ScZnIn (space group P63mc, no. 186) was studied in r2SCAN, where its R at λ = 450 nm equals 43 %, its R at λ = 550 nm equals 48 %, its R at λ = 633 nm equals 54 % and its R at λ = 650 nm equals 55 %.
Within r2SCAN, Sc2Ru6BC (space group Fm-3m, no. 225) is found to have an elastic modulus c11 of 460 GPa, an elastic modulus c12 of 124 GPa and an elastic modulus c44 of 100 GPa.
Ti4MnFe3 (space group P4/mmm, no. 123) was studied in r²SCAN+SOC, where its MAE/V equals -0.082 MJ/m³ and its magnetic anisotropy ΔE equals -0.053 meV per magnetic atom.
Within r²SCAN+rVV10, the 121Sb Mössbauer spectrum of Ca6AuSb2 (space group P-62m) is found to have a Sb isomer shift relative to InSb of 1.48 mm/s, a quadrupolar coupling constant at the Sb nucleus of -0.32 mm/s, a Vzz(Sb) of 0.73 ×10²¹ V/m² and a ηQ(Sb) of 0.00.
Co4AsP3 (space group Pm) was studied in r2SCAN, where its Vzz(As) equals 10.3 ×10²¹ V/m², its ηQ(As) equals 0.89, its size of the As NMR quadrupolar coupling CQ equals 77.1 MHz and its highest nuclear quadrupole resonance frequency of arsenic equals 43.3 MHz.
Within r²SCAN+rVV10, Sn3Br5Cl (space group Cmmm, no. 65) is found to have a barycentre of the filled part of the Cl 3p band referenced to the valence band edge Ev of -3.37 eV.
MoCr (space group Imma) was studied in r2SCAN, where its shortest Mo–Mo distance equals 2.61 Å and its nearest-neighbour Mo–Cr distance equals 2.63 Å.
Ca3Cr2(SeO3)6 (space group R-3c, no. 167) was studied in r²SCAN+U shifted to the HSE06 gap, where its static index of refraction (electronic only) equals 1.87, its ion-clamped dielectric constant equals 3.52, its index of refraction at 589 nm equals 1.91, its long-wavelength birefringence equals 0.116, its optical birefringence at 589 nm equals 0.124 and its Abbe number equals 36.
Within r2SCAN, Li7MnN4 (space group P42/nmc, no. 137) is found to have a mean Bader charge on lithium atoms of 0.86 e, a mean Bader charge on manganese atoms of 1.49 e and a mean Bader charge on nitrogen atoms of -1.87 e.
Within r²SCAN shifted to the HSE06 gap, Na3PO3Se (space group R3c, no. 161) is found to have a n(E ⊥ c) at 589 nm of 1.71 and an index of refraction along c at a wavelength of 589 nm of 1.85.
Mg6ZrSn (space group Amm2, no. 38) was studied in r2SCAN, where its formation energy per atom equals -0.05 eV per atom.
Ba2BiFeO5 (space group Cmc21, no. 36) was studied in r2SCAN, where its mean local plus induced spin moment per Fe atom equals 4.83 μ_B.
AuSnF (space group C2) was studied in r2SCAN, where its shear elastic modulus equals 18.9 GPa, its Young modulus equals 51.0 GPa, its Poisson ratio (ν) equals 0.35, its crystal density equals 9.43 g cm⁻³, its bulk modulus (K) equals 54.8 GPa and its AU equals 1.0.
Within r²SCAN+rVV10 shifted to the HSE06 gap, SrYb2SbBr3 (space group P4/mmm) is found to have a static index of refraction (electronic only) of 2.41, an ion-clamped dielectric constant of 5.82, an index of refraction at 589 nm of 2.40, a long-wavelength birefringence of 0.230, an optical birefringence at 589 nm of 0.064 and a threshold energy for direct absorption of 1 per micrometer of 1.72 eV.
Within r2SCAN, CaUSbO2 (space group I4mm, no. 107) is found to have a nearest-neighbour U–O distance of 2.19 Å, a nearest-neighbour Ca–O distance of 2.35 Å and a nearest-neighbour Ca–Sb distance of 3.46 Å.
Within r2SCAN, AgPoF6 (space group Fm-3m, no. 225) is found to have an ωp of 2.50 eV, a root-mean-square Fermi velocity of 5.32 ×10⁵ m/s and a ρλ of 41.8 ×10⁻¹⁶ Ω m².